Calculated properties

Crystal; Space group; Case; Method; Remark; Result
wurtzite GaN; P63mc; interstitial Ir, net spin 1 μB at charge 0 and 0 μB at charge -1; HISS + one-dimensional multiphonon theory with HSE06 coupling; "other routes probably dominate; such values missed their lab check badly, and real capture can be far faster"; electron capture cross-section σ_n at 300 K via direct multiphonon emission, defect charge q = 0 before capture 1e-17 cm²
m-hafnium oxide; -; Co on the Hf site (Co_Hf), N↑ − N↓ equivalent to 4 μB at q = +1 and 5 μB at q = 0, higher-lying local minimum at q = +1; HISS + one-dimensional multiphonon theory with HSE06 coupling; "the same atoms are lower as another defect; may be a broken-symmetry spin state; the host also self-traps holes; from an extrapolated curve; near or past the s-wave limit, so it only shows fast capture; such values missed their lab check badly, and real capture can be far faster"; hole capture cross-section σ_p at 300 K via direct multiphonon emission, defect charge q = 0 before capture 2.9e-14 cm²
InGaZnO4; P2/m; Os on Ga's site, with its cations ordered, net spin 2 μB at charge +1 and 3 μB at charge 0; r2SCAN + one-dimensional multiphonon theory with HSE06 coupling; "a lower electronic state was found; one charge would lose its carrier to a band; other routes probably dominate; near or past the s-wave limit, so it only shows fast capture; such values missed their lab check badly, and real capture can be far faster"; electron capture cross-section σ_n at 300 K via direct multiphonon emission, defect charge q = +1 before capture 1.1e-18 cm²
diamond cubic silicon; Fd-3m, No. 227; complex formed by a substitutional S dopant and a substitutional Sn dopant (S_Si–Sn_Si), spin magnetic moments of 1 and 0 μB in charge states +1 and 0, respectively; r2SCAN + one-dimensional multiphonon theory with HSE06 coupling; "other routes probably dominate; such values missed their lab check badly, and real capture can be far faster"; electron capture cross-section σ_n at 300 K via direct multiphonon emission, defect charge q = +1 before capture 1.5e-15 cm²
4H-silicon carbide; -; Ir on the Si site (Ir_Si), Si(h) site, total magnetization 0 μ_B (q = +1) and 1 μ_B (q = 0); DD-r2SCAN + one-dimensional multiphonon theory with HSE06 coupling; "from an extrapolated curve; other routes probably dominate; such values missed their lab check badly, and real capture can be far faster"; electron capture cross-section σ_n at 300 K via direct multiphonon emission, defect charge q = +1 before capture 4e-20 cm²
beta-silicon nitride; P6_3/m, No. 176; complex formed by a missing N atom and a missing Si atom (v_N–v_Si), N site in a shell of 3 Si, mean radius 1.74 Å, charge states -1 and -2 with net moments of 0 μB and 1 μB respectively, the -2 state being metastable; HISS + one-dimensional multiphonon theory with HSE06 coupling; "a lower electronic state was found; one charge is never the lowest (negative U); one vibration describes it poorly; near or past the s-wave limit, so it only shows fast capture; such values missed their lab check badly, and real capture can be far faster"; hole capture cross-section σ_p at 300 K via direct multiphonon emission, defect charge q = -2 before capture 1.9e-13 cm²
monoclinic ZrO2; P21/c; Ru on Zr's site, net spin 2 μB at charge +2 and 3 μB at charge +1; DD-r2SCAN + one-dimensional multiphonon theory with HSE06 coupling; "the spin is unsure; a lower electronic state was found; the host also self-traps holes; from an extrapolated curve; such values missed their lab check badly, and real capture can be far faster"; hole capture cross-section σ_p at 300 K via direct multiphonon emission, defect charge q = +1 before capture 9.3e-19 cm²
α-quartz silica; P3_221, No. 154; Pd on the Si site (Pd_Si), N↑ − N↓ equivalent to 1 μB at q = -1 and 0 μB at q = -2, higher-lying local minimum at q = -1; r2SCAN + one-dimensional multiphonon theory with HSE06 coupling; "a lower state was found; other routes probably dominate; the repulsion is overstated; such values missed their lab check badly, and real capture can be far faster"; electron capture cross-section σ_n at 300 K via direct multiphonon emission, defect charge q = -1 before capture 1.2e-23 cm²